Mo (110), bare, reaction [C4H9O3P]H* + MoOCl4 → [C4H9O3P]MoOCl3* + HCl at a full inhibitor layer of butylphosphonic acid (bound by BuPO3H2 → PC4H10O3* + ½ H2; 5.9 per nm²), surface cell area 1.54 nm²; optB88-vdW//r2SCAN+rVV10 (remark: not checked against measurements; from a constrained structure, not a true saddle; its electronic state is in doubt; the adsorbed precursor is ionized, so this holds only at about one per cell); ΔE‡ (from the adsorbed state): 5.20 eV
hydroxylated MgO(111), with 13.1 bridging OH per nm², band of the O-H stretch of OH bonded to three Mg (6 modes per cell) at the reacting site before the step O-H* + HfCl4 → O-HfCl3* + HCl, 0.9 nm² surface cell; rev-vdW-DF2; average interatomic distance in the bonds that stretch: 0.964 Å
amorphous In-Ga-O with In:Ga = 1:5, O atom (bonded to 3 Ga; 3.74 Å from the defect) at an O vacancy holding one H (charge +1; as H on metal; the missing O was bonded to 3 Ga; nearest metals Ga at 1.8 Å, Ga at 1.8 Å, Ga at 2.2 Å, Ga at 3.5 Å and Ga at 3.9 Å); HSE06 on r2SCAN geometries (remark: such values missed their lab check; a learned potential made the glass); C_Q(¹⁷O): 5.02 MHz
bare (111)-oriented silver surface, ordered monolayer of the thiol C12H10S (R-SH → RS* + ½ H2, R = biphenyl-4-yl), 4.63 molecules/nm², 2 per cell; rev-vdW-DF2 (remark: not checked against measurements); work function of the surface without the monolayer: 4.76 eV
the gas-phase dissociative electron attachment e⁻ + AlMe(vinyl) → Al(vinyl) + CH3⁻; B2GP-PLYP-D3(BJ)//ωB97X-D3(BJ) (remark: not checked against measurements); thermochemical reaction threshold ΔE(0 K): 1.89 eV
O interstitial in 3:2:1 (In:Ga:Zn) amorphous In-Ga-Zn oxide, where, in charge state 0, a peroxide bond joins an O with 2.12 and 2.18 Å bonds to In and an O with 2.19 and 2.25 Å bonds to In, EF at the conduction band bottom, referenced to half the energy of O2; HSE06 (remark: a learned potential made the glass; not checked against measurements, and a related check on crystals missed; a single hole may be bound too weakly; one site in one model; includes a lasting rearrangement of the glass); formation energy of the defect in the -1 charge state: 0.41 eV
gaseous TeH(NCO), name: hydrido(isocyanato)tellurium; ωB97X-D3(BJ); r(Te-H): 1.649 Å; r(Te-N): 2.008 Å; bond angle ∠(H–Te–N): 91 deg
unsupported (011) nanosheet comprising 8 cationic layers of m-ZrO2 (P21/c), 1x2 slab supercell without adsorbates; one-shot HSE06 on r2SCAN+rVV10 orbitals and geometries (remark: not checked against measurements); γ_surf (mean of both faces): 1.49 J/m2; ΔE_tot w.r.t. the bulk P21/c phase: 439.8 meV per cation
AlCl3 over fluorinated c-Y2O3(111) (bixbyite, 9.3 F per nm²), molecularly adsorbed at 0.52 per nm²; r2SCAN+rVV10 (remark: one of several forms of this termination); Bader charge on the adsorbate (net, positive for electron loss): 0.01 e; E_vac(after adsorption) − E_vac(before adsorption): 0.67 eV
4H-SiC, F-on-C substitution next to a N-on-C substitution, 4H polytype, charge +1, spin 1/2, on the hexagonal site of C and the quasi-cubic site of C, about C1 symmetry, nucleus: Si with 3 C at 1.87 to 1.98 Å, 3.21 Å from the atom with the most spin; r2SCAN on HSE06 geometries (remark: this charge is never the stable one; rough, as it's sensitive to the k-mesh; the isotropic part lacks core polarization); isotropic hyperfine constant a(²⁹Si): -126 MHz; ²⁹Si dipolar hyperfine coupling T (A∥ = a_iso + 2T): -11.1 MHz
reaction of adsorbed Mo(NH3)Br4 to form adsorbed Mo(HBr)(NH2)Br3 at the molybdenum/nitrogen-terminated (001) face of beta-phase Mo2N; harmonic transition-state theory on RPBE//rev-vdW-DF2; log10 k_fwd (s⁻¹) at 200 °C: -1.6; log10 k_fwd (s⁻¹) at 300 °C: 0.8; log10 k_fwd (s⁻¹) at 400 °C: 2.4; log10 kr (s⁻¹) for the reverse reaction at 300 °C: 10.3
amorphous In-Ga-Zn-O (In:Ga:Zn = 1:3:2), Ga atom (bonded to 4 O; 3.96 Å from the defect) at an O vacancy holding one H (charge -1; as H on metal; the missing O was bonded to 1 In, 1 Ga and 2 Zn; nearest metals Ga at 1.5 Å, Zn at 1.9 Å, Zn at 2.6 Å, In at 2.7 Å and Ga at 3.6 Å); LAK on r2SCAN geometries (remark: such values missed their lab check; a learned potential made the glass; it may ionize in a larger cell; metals trap two of the electrons, and in HSE06 such forms are almost never as stable as charge +1; the sign means little, as η is near 1); ⁷¹Ga quadrupole coupling constant (C_Q): 10.9 MHz
near-interfacial V_O defect with one F atom added, a-Al2O3 on a-InGaZnO4, d_int = 1.4 Å (in a-Al2O3, from interface #2); r²SCAN (remark: one site in one model; a nearby site is lower; a lower state of another sort isn't counted; a lower structure may be missing; not checked against measurements); ΔE_pass relative to F2 molecules, EF at mid-gap of a-InGaZnO4 (negative = exothermic): -4.01 eV; energy change on passivation from HF, evolving 1/2 H2, with the Fermi level at midgap of amorphous InGaZnO4 (exothermic < 0): -1.19 eV
the aqueous cleavage of the Si-N bond of Si(OH)3-NH2 (a cluster model of silicon nitride) by HCl, 3 further explicit waters, etchant at 1 mol/L, its parts already together, an alternative to the lowest path found, direct path with no adduct; ωB97M-V/SMD//B3LYP-D4 (remark: this method missed its lab check; ωB97M-V's Si-N barriers are far below those from measured etch rates); overall free-energy barrier ΔG‡ (25 °C, largest climb from the reactants or any earlier minimum): 50.1 kJ mol⁻¹
aqueous oxidation of the Si-Si bond of SiH2(OH)-Si(GeH3)3 (a cluster model of SiGe) by peracetic acid, 1 M etchant, +3 explicit H2O, multi-step oxidation; ωB97M-V/C-PCM//B3LYP-D4 (remark: this method missed its lab check); relative Gibbs energy of the pre-reactive complex (25 °C, separated reactants as zero): 29.8 kJ mol⁻¹; relative Gibbs energy of the intermediate adduct (25 °C, separated reactants taken as zero): 92.0 kJ mol⁻¹; G_rel of TS2 (Si–O formation, Si–Si and O–O scission, 25 °C, zero at isolated reactants): 88.4 kJ mol⁻¹; ΔGPC relative to isolated reactants (T = 25 °C): -485.3 kJ mol⁻¹
Si-O bond breaking by H2O, with assistance from H2SO4, in the water-solvated Si(OSiH3)2(OH)-OSiH3 cluster model of SiO2, 3 additional explicit water molecules, 1 M preassociated etchant, alternative associative pathway, not the lowest path found; r2SCAN-D4/SMD//B3LYP-D4 (remark: this method missed its lab check); overall free-energy barrier ΔG‡ (25 °C, largest climb from the reactants or any earlier minimum): 75.6 kJ mol⁻¹
amorphous Si3N4 with 4.3 NH2 and 4.3 NH per nm², carrying the product of Mo(cht)(CO)3 → Mo(cht)(CO)2* + CO, reaction Mo(cht)(CO)2* + H2 → MoH(cht)(CO)2* + H* (with that H on an atom that held the fragment), 1.16 nm² cell, gas at 10 Pa; transition-state theory on optB88-vdW//r2SCAN+rVV10 (remark: not checked against measurements; a lower path may exist; its edge-sharing tetrahedra may be unusually reactive; one patch of a glass that a learned potential made; the adsorbed and transition states count from slightly different forms of the surface; the reference surface relaxed to a lower form; the slab has a lower form; with estimated vibrations); log10 k_fwd (k_fwd in s⁻¹, adsorbed reactant) at 250 °C: 1.0
Nb3Si2 (niobium silicide) (P4/mbm), structure optimized with r2SCAN; r2SCAN+SOC + Boltzmann transport with a constant relaxation time (remark: the same calculation in r2SCAN missed its lab check on Hall coefficients for a constant mean free path); ordinary low-field Hall coefficient RH for B ∥ a at 295 K (negative for electrons): -5.15 ×10⁻¹⁰ m³/C; initial slope dρ_H/dB of the ordinary Hall resistivity at 295 K for B ∥ c (negative if electron-like): -6.14 ×10⁻¹⁰ m³/C; ordinary Hall coefficient R0 in the weak-field limit at 295 K, averaged over directions (negative for electron-like carriers): -5.48 ×10⁻¹⁰ m³/C
Mo_S in free-standing monolayer 2H-WS2; HSE06 (remark: such sites, shapes and spins missed their lab check); total spin magnetisation (q = -1): 3 μB; nearest-neighbour Mo–W distance in charge state -1: 2.73 Å; Mo Bader charge, charge state -1: 0.48 e
*CH3NCH2 + *O → *CH3NCH + *OH on Cu(111); harmonic transition-state theory on RPBE//rev-vdW-DF2; log₁₀(k_−1/s⁻¹), reverse step, per site with θ = 1 for each reacting adsorbate, T = 300 °C: 5.2
AlMe3 adsorbed on α-cristobalite SiO2(101) with 4.9 Cl per nm², coverage 0.61 per nm², intact; r2SCAN+rVV10 (remark: at best metastable, as a reacted form is lower in r2SCAN+rVV10); Bader charge on the adsorbate (net, positive for electron loss): 0.01 e; E_vac(after adsorption) − E_vac(before adsorption): 0.13 eV
Pd-Sn compound PdSn4 (Ccce), DFT-r2SCAN optimised structure, c0 < a0 < b0; r2SCAN+SOC; average Fermi velocity: 7.79 ×10⁵ m/s
electron-induced dipolar dissociation (DD) of an isolated Nb(NH2) molecule into Nb⁺ and [NH2]⁻; ωB97M-V//ωB97X-D3(BJ) (remark: not checked against measurements; an atom's spin-orbit lowering may be too small); thermochemical reaction threshold ΔE(0 K): 9.75 eV
amorphous In-Zn oxide (In:Zn = 1:1), O atom (bonded to 1 In and 3 Zn; 3.31 Å from the defect) at interstitial H (charge -1; as a hydroxyl; nearest metals Zn at 2.5 Å, In at 2.6 Å, In at 2.7 Å, Zn at 2.8 Å and In at 2.8 Å); LAK on r2SCAN geometries (remark: such values missed their lab check; a learned potential made the glass; it may ionize in a larger cell; metals trap two of the electrons, and in HSE06 such forms are almost never as stable as charge +1; includes a lasting rearrangement of the glass; the sign means little, as η is near 1); C_Q(¹⁷O): 2.08 MHz